DFT results

compound  space group  system  functional  remark  strain normal to the (010) plane [%]
CuBiSe2  Pmmn  +0.8% biaxial strain in the (010) plane  PBE+D3(BJ)  doubtful  -1.086
orthorhombic TaCu₃As₂I₂  Cmm2  +1.5% biaxial strain parallel to (010)  DFT-PBEsol  -  -1.088
CoNi2Cu  P2/m  -3.6% biaxial strain in the (010) plane  DFT-PBEsol  doubtful  3.168
YSc3AlN5  Cm  +1% biaxial strain in the (010) plane  DFT-PBEsol  -  -0.640
triclinic Sn₃Ge₃Si₆N₁₆  P1  -2.25% biaxial strain parallel to (010)  DFT-r2SCAN  -  1.855
orthorhombic SnZrO₄  Cmmm  -3% biaxial strain parallel to (010)  DFT-PBEsol  doubtful  1.026
orthorhombic GaLiAsCl  I2₁2₁2₁  -2% biaxial strain parallel to (010)  DFT-PBE  -  1.580
monoclinic Co₄MnW₃P₄  Pm  +1.6% biaxial strain parallel to (010)  DFT-PBEsol  doubtful  -1.972
AgInSn  Cm  -1% biaxial strain in the (010) plane  DFT-PBE  -  1.130